Calculated properties

| Crystal | Symmetry | System | Functional | Remark | ΔH_f [eV atom⁻¹] |
|---|---|---|---|---|---|
| IrAsI | P3m1 | freestanding sheet, 1-layer | optB88-vdW | - | 0.06 |
| Rb2Al2As2O7 | Imm2 | - | LAK | doubtful: it includes the strain energy of another functional's geometry | -2.38 |